Simulation summary

the reaction Ru(cymene)(chd)* → Ru(cyclo[C(C(CH3)2)CHCHC(CH3)CHCH])(chd)* + H* on Ru(0001) precovered with 5.7 NH per nm² (1.59 nm² cell, chd: 1,3-cyclohexadiene, cymene: p-cymene) was studied in harmonic transition-state theory on r2SCAN+rVV10//rev-vdW-DF2 (remark: the same calculation in rev-vdW-DF2 missed its lab check on clean surfaces' barriers; the barrier may be too high, as the path starts above the reactants' lowest state; may be too fast, as any rise to the separated fragments isn't counted), where its log10 k_f(200 °C) in s⁻¹ equals 8.1, its log10 k_f(300 °C) in s⁻¹ equals 8.9 and its log10 k_f(400 °C) in s⁻¹ equals 9.5. CH3CH2C* dissociation to CH3CHC* + H* at the (111) surface of iridium was studied in harmonic transition-state theory on optB88-vdW//rev-vdW-DF2 (remark: the same calculation in rev-vdW-DF2 missed its lab check on barriers), where its log10 k_f(200 °C) in s⁻¹ equals 4.5, its log10 k_f(300 °C) in s⁻¹ equals 6.0, its log10 k_f(400 °C) in s⁻¹ equals 7.0 and its log10 k_b (s⁻¹ per site, unit coverages) at 300 °C equals 6.5. the reaction HN(CH3)2* → N(CH3)2* + H* on Rh(111) was studied in harmonic transition-state theory on rev-vdW-DF2 (remark: this method missed its lab check on barriers), where its log10 k_f(200 °C) in s⁻¹ equals 3.3, its log10 k_f(300 °C) in s⁻¹ equals 5.1, its log10 k_f(400 °C) in s⁻¹ equals 6.4, its log10 k_b (s⁻¹ per site, unit coverages) at 300 °C equals 5.0 and its log10 of the reactive sticking probability at 300 °C equals -0.5. Within harmonic transition-state theory on RPBE//rev-vdW-DF2, scission of surface-bound SiCl(CH3)3 into surface-bound SiCl(CH3)2 and CH3 on Mo(110) (remark: the path may rise further; only an estimate, as no saddle converged; a reactant or product has no intact minimum; further bonds break past the saddle; the reactant is unbound in this method, so this means little) is found to have a log10 k_f(200 °C) in s⁻¹ of 3.6, a log10 k_f(300 °C) in s⁻¹ of 5.0 and a log10 k_f(400 °C) in s⁻¹ of 6.0.